Task: estimate the HSE06-D3(BJ) on r²SCAN+rVV10 geometries result for a bilayer of MoSiGeN4 (N-Ge-N-Mo-N-Si-N from the bottom) on MoSi2N4 in AbBcBbA AbBcBbA stacking (sites lettered from the bottom, anions in capitals, strained to a common lattice) (remark: not checked against measurements; sensitive to the layer spacing, which this method didn't relax).
Answer: ΔE w.r.t. AbBcBbA BcCaCcB stacking 94.41 meV per unit cell